BaSe₂ (barium diselenide) (space group No. 15) by r2SCAN meta-GGA -> hole Fröhlich mass 1.8 mₑ, electron Fröhlich mass 0.33 mₑ
ScAlN2 (space group Pmc21) by r2SCAN meta-GGA -> hole Fröhlich mass 1.4 mₑ, electron Fröhlich mass 2.3 mₑ
Ba₂MgB₂S₆ (space group No. 12) by r2SCAN meta-GGA -> hole Fröhlich mass 1.3 mₑ, electron Fröhlich mass 0.77 mₑ
Mg(BF₄)₂ (magnesium tetrafluoroborate) (space group No. 12) by r2SCAN meta-GGA -> hole Fröhlich mass 9.7 mₑ, electron Fröhlich mass 0.63 mₑ
NaHg₂O₂I (space group No. 180) by r2SCAN meta-GGA -> hole Fröhlich mass 1.9 mₑ, electron Fröhlich mass 0.44 mₑ
Ba2(BO3)I (space group P-3m1) by r2SCAN meta-GGA -> hole Fröhlich mass 2.6 mₑ, electron Fröhlich mass 0.45 mₑ
Y₃InO₆ (space group No. 148) by r2SCAN meta-GGA -> hole Fröhlich mass 5.3 mₑ, electron Fröhlich mass 0.47 mₑ
Sr₆TiO₈ (space group No. 225) by r2SCAN meta-GGA -> hole Fröhlich mass 1.8 mₑ, electron Fröhlich mass 1.2 mₑ
stannite-type CZGS by r2SCAN meta-GGA -> hole Fröhlich mass 0.68 mₑ, electron Fröhlich mass 0.18 mₑ
Sr₂ZrO₄ (space group No. 55) by r2SCAN meta-GGA -> hole Fröhlich mass 2.9 mₑ, electron Fröhlich mass 0.80 mₑ
FeAl₃ (iron trialuminide) (space group No. 136) by r2SCAN meta-GGA -> hole Fröhlich mass 0.65 mₑ, electron Fröhlich mass 1.0 mₑ
scandium aluminate perovskite (space group No. 62) by r2SCAN meta-GGA -> hole Fröhlich mass 1.9 mₑ, electron Fröhlich mass 4.6 mₑ
kyawthuite (BiSbO4) (space group C2/c) by r2SCAN meta-GGA -> hole Fröhlich mass 3.2 mₑ, electron Fröhlich mass 1.0 mₑ
ordered InAs₀.₂₅P₀.₇₅ (space group No. 38) by r2SCAN meta-GGA -> hole Fröhlich mass 0.44 mₑ, electron Fröhlich mass 0.062 mₑ
Cu₂BeSnTe₄ (space group No. 82) by r2SCAN meta-GGA -> hole Fröhlich mass 0.32 mₑ, electron Fröhlich mass 0.20 mₑ
BaZnO2 (space group P3121) by r2SCAN meta-GGA -> hole Fröhlich mass 3.3 mₑ, electron Fröhlich mass 0.39 mₑ